Pt(111) (bare) versus SiOCH, represented by methylated amorphous SiO<sub>2</sub> with 2.8 Si–CH<sub>3</sub> and 1.4 OH per nm², initial uptake of tricarbonyl(trimethylenemethane)ruthenium after the inhibitor bis(dimethylamino)dimethylsilane (100 Pa; a full layer wherever it stays), P<sub>prec</sub> = 10 Pa | transition-state theory on rev-vdW-DF2//r²SCAN+rVV10 (no better than guessing on published processes) (remark: this method missed its lab check on sticking probabilities; first steps on ideal surfaces, not a film's selectivity; one patch of a glass that a learned potential made; the slab may have a lower form; this approach missed its lab check on selectivity; uptake on Pt(111) may be too high; uptake on SiOCH may be too high) | log10 of the uptake rate on Pt(111) over that on SiOCH (250 °C) 19.1 | log10 of the uptake rate on Pt(111) over that on SiOCH (350 °C) 16.7